First-principles data

compound, symmetry, case, theory, remark, result, experiment
Zn2SnS4, I-42m, -, PBEsol+U, -, theoretical band gap 1.92 eV, -
C2 Cu1 Na1, P4/mmm, -1% [100] uniaxial strain, PBEsol, -, volume 16.8 Å³ per atom, -
zircon-type LuVO4, I41/amd, -, PET-OMAD-S (machine-learned potential), -, mean lattice thermal conductivity at 300 K 3.146 W/(m K); lattice thermal conductivity across the c axis at 300 K 2.759 W/(m K); lattice thermal conductivity along the c axis at 300 K 3.921 W/(m K); mean lattice thermal conductivity at 300 K with a single isotope of each element 3.150 W/(m K), "thermal conductivity = 8 W/(m K) (single crystal, along c, undoped, approximate literature average), thermal conductivity = 9.77 W/(m K) (zircon type, along c)"
RuRh3, Pmmm, -, PBEsol, -, bulk modulus 310 GPa, -
half-Heusler HfPtGe, -, +1.2% [001] uniaxial strain, HSE06, -, "theoretical smallest direct gap 1.940 eV; energy relative to the unstrained cell 1.188 meV/atom; uniaxial stress, positive in tension 1.651 GPa", -
L10 VPt, -, "ε_biax = +4.5% in the (100) plane, all other strains zero", LDA, -, "density of states within about 0.2 eV of the Fermi level 0.804 states/eV per atom; mean Fermi velocity 4.185 10⁵ m/s; energy relative to the unstrained cell 106.9 meV/atom; mean in-plane stress, positive in tension 25.25 GPa", -
B2PAs, I-42d, -1.5% uniaxial strain along [110], r2SCAN+D3(BJ), without LO-TO splitting, highest zone-center phonon frequency 814 cm⁻¹, -
As2 Cu1 Hf1 Sr1, I-4m2, -, PET-OMat-S (machine-learned potential), -, formation energy -0.75 eV per atom, -